First-principles data

[r2SCAN-D4//ωB97X-D3(BJ)] pre-reaction complex of the gas-phase ligand exchange TiH3I + AlH3 → TiH4 + AlH2I, S = 0 (remark: not checked against measurements): relative enthalpy at 298 K (vs. separated reactants) = -196.4 kJ mol⁻¹
[r2SCAN+rVV10] silicon-doped zinc blende Zn0.67Mg0.33O, 2.08% of cation sites, with vacancy compensation on 2.08% of cation sites, relaxed lattice parameters and positions (zero stress), one Zn30Mg16SiO48 SQS, no configurational averaging (remark: not checked against measurements): lattice constant a = 4.537 Å
[HSE06 on r2SCAN geometries] GaN [P63mc], interstitial Be at the threading screw (c-type) dislocation, Burgers vector [0001], line along [0001], lowest core structure found, one defect per 10.4 Å of line (remark: not checked against measurements): lowest-formation-energy charge state in the dislocation core, EF at midgap = 0.00 e, stable q (bulk site, EF − EV = Eg/2) = 2 e, (+2/0) transition level above the bulk valence band maximum for the defect at the dislocation core = 1.49 eV
[HSE06] silicon vacancy near the interface between SiO2 and Si(001) in model 3, d = 0.5 Å into Si from interface 1, 4 bonded Si neighbours (remark: one site in one model; this method missed its lab check): one third of the trace of the 29Si hyperfine tensor A, atom with the most spin, charge state -1 = -389.8 MHz
[LDA] (Sr, Hf) co-doped layered hexagonal GaN with 4.17% Sr and 4.17% Hf on the cation sites, layers held flat, relaxed lattice parameters and positions (zero stress), one Ga44Sr2Hf2N48 SQS, no configurational averaging (remark: not checked against measurements): lattice constant a = 3.336 Å, cell parameter c = 4.673 Å
[PBEsol] amorphous phase of Co65W35, melt-quench structure, spins initialised parallel (remark: not fully relaxed; a learned potential made the glass): DOS at EF = 1.2 states/(eV atom)
[G0W0@ωB97X-D3(BJ)//ωB97X-D3(BJ)] gaseous W(C6H6), name: (benzene)tungsten (remark: not checked against measurements; a ground state's spin is unsure): binding energy of the occupied level numbered 7 from the HOMO, degenerate sets counted once = 13.4 eV, binding energy of the occupied level numbered 8 from the HOMO, degenerate sets counted once = 15.1 eV, binding energy of the occupied level numbered 9 from the HOMO, degenerate sets counted once = 15.3 eV, binding energy of the occupied level numbered 10 from the HOMO, degenerate sets counted once = 16.3 eV, binding energy of the occupied level numbered 11 from the HOMO, degenerate sets counted once = 17.9 eV, binding energy of the occupied level numbered 12 from the HOMO, degenerate sets counted once = 20.0 eV
[r2SCAN molecular dynamics] Ge(111), with one Cl on each top Ge atom, recoil ejection of GeCl from the surface, kick along the outward normal to the group GeCl as a whole, which has 3 Ge-Ge bonds to the surface and whose Ge lies 2.16 Å below the highest atom, 1.25 nm² cell at 0 K, one trajectory after a recoil of 5.81 eV: net rise of the GeCl over the first 181.24 fs = 3.55 Å, net rise of the GeCl over the first 221.42 fs = 4.05 Å, net rise of the GeCl over the first 261.61 fs = 4.50 Å
[r2SCAN] amorphous ternary oxide containing indium and zinc in a mole ratio of 5 to 1, O atom (bonded to 2 In and 2 Zn; 3.76 Å from the defect) at an O vacancy holding two H (charge +2; as one H on metal and a hydroxyl; the missing O was bonded to 3 In; nearest metals In at 2.0 Å, In at 2.1 Å, In at 2.3 Å, Zn at 3.4 Å and In at 3.6 Å) (remark: such values missed their lab check; a learned potential made the glass): C_Q(¹⁷O) = 1.33 MHz, η (EFG) = 0.84
[LDA] polar orthorhombic (Pca21) HfO2 with Er on 6.25% of the cation sites and compensating vacancies on 1.56% of the O sites, (111) film at +2% biaxial strain, one quasi-random Hf30Er2O63 cell, uniform polarization reversal with the polar and spacer layers swapping roles (remark: not checked against measurements): total energy change on polarization reversal with the dopant configuration frozen = 10.9 meV per formula unit, half the switched polarization along c = 46.2 μC cm⁻²
[harmonic transition-state theory on optB88-vdW//rev-vdW-DF2] the reaction Co(acac)3* → Co(CH3C(O)CHC(CH2)O)(acac)2* + H* on Co/Si-terminated CoSi(100) precovered with 1.3 acac per nm², 1.56 nm² cell, acac: acetylacetonate (remark: the same calculation in rev-vdW-DF2 missed its lab check on clean surfaces' barriers; any barrier to entering the layer is left out; may be too fast, as any rise to the separated fragments isn't counted): log10(reaction probability per collision from the gas) at 300 °C, site blocking by the layer ignored = -6.1
[rev-vdW-DF2] the reaction Al(C2H5)2(CH3O)* → Al(C2H5)(CH3O)* + C2H5* on Al-terminated D023-ZrAl3(110): length of the breaking Al-C bond in the transition state = 2.27 Å, magnitude of the TS imaginary frequency with the slab atoms held fixed = 110 1/cm, net Bader charge of the adsorbate at the transition state = -0.98 e, ZPE correction to the forward barrier = -0.01 eV
[harmonic transition-state theory on optB88-vdW//rev-vdW-DF2] the reaction CH3C(CH2)NCCH3* → CH3CNC(CH2)CH2* + H* on Co/Si-terminated CoSi2(110) (remark: the same calculation in rev-vdW-DF2 missed its lab check on barriers; the surface itself rearranges): 200 °C forward rate constant, log10(k/s⁻¹) = 5.8, 300 °C forward rate constant, log10(k/s⁻¹) = 7.1, 400 °C forward rate constant, log10(k/s⁻¹) = 8.0, log10 kb (s⁻¹ per site, unit coverages) at 300 °C = 8.4
[r2SCAN] amorphous InGaZnO_x (In/Ga/Zn molar ratio 5/1/3), 11 O atoms (those within 4 Å of the defect) at an O vacancy (charge +2; the missing O was bonded to 2 In and 2 Zn; nearest metals In at 2.1 Å, Zn at 2.4 Å, In at 2.5 Å, Zn at 2.7 Å and Zn at 2.9 Å) (remark: not checked against measurements; a learned potential made the glass; includes a lasting rearrangement of the glass; without the cell's charged background, about 0.2 eV higher per unit of positive charge): initial-state contribution to the mean oxygen 1s binding-energy shift from the same atoms in the absence of the defect = 0.13 eV
[HSE06] non-crystalline Al2O3 layer over a non-crystalline InGaZnO4 underlayer, added F atom (bonded to 1 Al at 1.74 Å and 1 Ga at 1.93 Å with an angle of 112°; 1.0 Å into the amorphous Al2O3 from the interface) at an O vacancy with added 2 F (charge 0; 2.4 Å into the amorphous Al2O3 from the interface) in a stack (remark: one small model of the interface): IAO partial charge on F in the ground state = -0.47 e
[PBEsol on r2SCAN geometries] amorphous Hf41Si11N48 with one Hf atom replaced by Pd, mean across local environments, one per site (remark: not checked against measurements; a learned potential made the glass; other atoms move most in some hops; some hops don't start from their lowest state; only 1 site gave a value; sites were chosen for an easy hop of the host's atom): relative activation energy for vacancy hopping vs Hf (barrier difference less binding) = -0.29 eV
[ωB97X-D3(BJ)] transition state of the gas-phase protolysis Si(CH3)2(N(CH3)2)(OH) + H2O → Si(CH3)(N(CH3)2)(OH)2 + CH4, on the singlet potential energy surface: breaking Si–C bond length = 2.22 Å, MBO(Si–C) for the breaking bond = 0.60, breaking H–O bond length = 1.22 Å, MBO(H–O) for the breaking bond = 0.44, forming Si–O bond length = 1.91 Å, Mayer's bond order for the nascent silicon-oxygen bond = 0.70
[HISS] •N≡Ga2Al dangling bond with an added H, near the interface of Si3N4 on polar-face Al0.25Ga0.75N, interface 2 (Si3N4 on N-polar Al0.25Ga0.75N(000-1)), 1.1 Å into the Al0.25Ga0.75N (remark: one site in one model; shallow levels aren't counted; a lower structure may be missing): thermodynamically stable charge state for all Fermi levels in the Al0.25Ga0.75N gap = 0.00 e
[r2SCAN+rVV10//rev-vdW-DF2] the reaction Ru(dmbd)(CO)3* + O* → Ru(CO)3* + CH3C(CH2)C(CH3)CH2O* on Ru(10-15) precovered with 5.9 O per nm², 1.69 nm² cell, dmbd: 2,3-dimethylbutadiene (remark: the same calculation in rev-vdW-DF2 missed its lab check on clean surfaces' barriers; the layer rearranges into a higher form than its reference, and a lower one may exist; the search may have missed a lower arrangement of the layer; the clean surface was searched harder than the layer; only an estimate, as no saddle converged; it binds differently on the clean surface; the clean surface's cell may differ in width): transition-state energy relative to that on the clean surface, both referenced to the gas phase = 3.02 eV
[r2SCAN+rVV10] anion-substituted WZ GaN ([P] = 2.08% of anions), σ = 0, Ga48PN47 supercell (remark: not checked against measurements): kt^2 = 1.5 %
[RPBE on r2SCAN geometries] an extra Zn atom in amorphous Ru70Ta30, relaxed from the largest voids, mean over sites (remark: the same calculation in r2SCAN missed its lab check; a learned potential made the glass; some hops end in hardly any well; other atoms move most in some hops; single hops understate the barrier to diffusion): lowest single-hop migration barrier = 1.31 eV
[LAK on r2SCAN geometries] amorphous InGaZnO_x (In/Ga/Zn molar ratio 5/1/6), In atom (bonded to 5 O at 2.03 to 2.48 Å), melt-quench model no. 7, without defects (remark: such values missed their lab check, which had only other elements; a learned potential made the glass): ¹¹⁵In nuclear quadrupole coupling constant (C_Q) = 301 MHz
[r2SCAN+rVV10] polar orthorhombic (Pca21) Hf0.5Zr0.5O2 with Sr on 3.12% of the cation sites and compensating vacancies on 1.56% of the O sites, clamped to the polar phase's (111) plane at 0% biaxial strain, in its own lowest orientation, one quasi-random Zr16Hf15SrO63 cell: cell volume per cation = 33.76 Å³, average biaxial film stress σf (compressive negative) = 0.0 GPa
[rev-vdW-DF2] Ir_3 on bare Si(100)-p(2×2) featuring buckled surface dimers, no passivation, most stable structure found, including reactions with the surface (remark: the same calculation in r2SCAN+rVV10 missed its lab check; an atom lies within the surface; the lowest form lies wholly beneath the top layer; it reacts with the surface, and a lower structure may well be missing): island binding energy per atom with respect to well-separated adatoms (> 0 if bound) = 0.30 eV, E/atom above the bulk metal = -0.04 eV
[HSE06 on r2SCAN geometries] In1 P1 [F-43m, No. 216], O on P's site at the In core of the perfect 60° dislocation, Burgers vector 1/2⟨110⟩, line along ⟨110⟩, glide plane (111), core structure: glide set, with a 5/7 ring and a single period, one defect per 16.7 Å of line (remark: not checked against measurements; includes the potential of a charged line, which depends on the cell): (+1/0) transition level above the bulk valence band maximum for the defect at the dislocation core = 0.81 eV, (0/-1) transition level above the bulk valence band maximum for the defect at the dislocation core = 0.93 eV
[r2SCAN] C [Fd-3m], S on C's site next to S on C's site, charge -2, Cs symmetry, atom: the defect's S, with 7 C and 1 S as neighbours: ωE (stiffest axis, all other atoms clamped) = 774 1/cm, middle principal Einstein frequency of the atom with the rest of the lattice held fixed = 618 1/cm, lowest vibrational wavenumber from the single-atom partial Hessian (all other atoms frozen) = 594 1/cm, Einstein wavenumber ν̃_E in the stiffest direction with the remaining atoms held fixed (supercell of 96 sites, one k-point) = 784 1/cm
[PW6B95-D3(BJ)//ωB97X-D3(BJ)] post-reaction complex for the gas-phase ligand metathesis Al(CH3)2Cl + SiH2I2 → Al(CH3)ClI + SiH2ICH3, S = 0 (remark: not checked against measurements): relative enthalpy at 298 K (vs. separated reactants) = -122.5 kJ mol⁻¹
[r2SCAN] alpha-Al2O3 [R-3c, No. 167], interstitial Al, charge +1, C3 symmetry, atom: the defect's Al, with 6 O and 2 Al as neighbours: largest eigenvalue of the on-site force-constant matrix (all other atoms held fixed) = 35.4 eV/Å², self-force constant along the middle principal axis with the rest of the lattice frozen = 9.88 eV/Å², smallest eigenvalue of the on-site force-constant matrix with all other atoms held fixed = 9.83 eV/Å²
[r2SCAN+rVV10] Co-doped Ir(111)/bilayer graphene coincidence interface, 1 solute per 0.83 nm², 13:16 surface-cell coincidence, twist 13.9°, graphene strain -0.5% and -0.5% (remark: not checked against measurements; an idealized interface, with no sites tried inside the graphene): solute segregation energy to the lowest-energy site from a substitutional site in bulk Ir (negative if bound) = -0.34 eV
[r2SCAN molecular dynamics] N2 O1 Si2, nitrogen recoil atom, sinoite structure, c < b < a, PKA bonded to 3 Si, 200-atom supercell, 0 K, recoil along [0.24 -0.08 -1], 35° from the direction to a bonded neighbor, impact parameter 1.0 Å with the Si atom 1.4 Å ahead (remark: this method missed its lab check in oxides; from the kinematics of one head-on collision with a free atom): threshold H ion energy for any lasting displacement damage = 78.6 eV, threshold He ion energy for any lasting displacement damage = 28.5 eV, threshold B ion energy for any lasting displacement damage = 20.0 eV, threshold F ion energy for any lasting displacement damage = 20.2 eV, threshold Ar ion energy for any lasting displacement damage = 25.6 eV, threshold As ion energy for any lasting displacement damage = 37.1 eV
[r2SCAN] C1 W1 [P-6m2, No. 187], WC structure, under uniaxial compressive stress along [0001]: transverse strain ε_[2-1-10] under an applied compressive strain of 0.8% = 0.1 %, transverse strain ε_[2-1-10] under an applied compressive strain of 2% = 0.4 %, transverse strain ε_[2-1-10] under an applied compressive strain of 4% = 0.8 %, transverse strain ε_[2-1-10] under an applied compressive strain of 6% = 1.2 %, transverse strain ε_[2-1-10] under an applied compressive strain of 8% = 1.7 %, transverse strain ε_[2-1-10] under an applied compressive strain of 10% = 2.3 %
[r2SCAN-D4//ωB97X-D3(BJ)] gas-phase dissociative ionization e⁻ + W(CO)4(thf) → W(CO)3(thf)⁺ + CO + 2 e⁻, thf: tetrahydrofuran (remark: not checked against measurements): thermochemical threshold Eth(0 K) = 9.03 eV